Simulation summary

Calculations on the Σ3 (112)[1-10] symmetric tilt grain boundary in diamond-cubic Ge with PBEsol (remark: not checked against measurements) yield a work of separation of 1.82 J/m².

With PBEsol, we obtain for the Σ19 (331)[1-10] symmetric tilt grain boundary in diamond-cubic C (remark: not checked against measurements) a work of separation of 8.72 J/m².

With PBEsol, we obtain for (30-37)/(30-37) symmetric tilt interface with common [1-210] axis between two grains of hcp Ru (remark: not checked against measurements) a work of separation of 5.70 J/m².

With PBEsol, we obtain for a (21-34) twin in hexagonal close-packed titanium (remark: not checked against measurements; the boundary is a wide layer) a work of separation of 3.92 J/m².

Calculations on the Σ73 (11 5 0)[001] symmetric tilt grain boundary in bcc Mo with RPBE (remark: not checked against measurements) yield a work of separation of 3.80 J/m².

Calculations on the [11-2] symmetric tilt Σ25(534) grain boundary in fcc-Rh with PBEsol (remark: not checked against measurements) yield a work of separation of 4.03 J/m².

Calculations on the (211)-oriented twin boundary within monoclinic HfO2 with PBEsol (remark: not checked against measurements; may depend on the cell's size) yield a work of separation of 1.96 J/m².

Calculations on CsCl-structured NiAl(110) on both sides of 12.1 N atoms per square nanometre (lower layer first, close-packed rows parallel) with RPBE (remark: the same calculation in r2SCAN missed its lab check; an idealized interface; the parted faces rebuild; a lower structure may exist) yield a work of separation (at the weakest cut) of 1.87 J/m².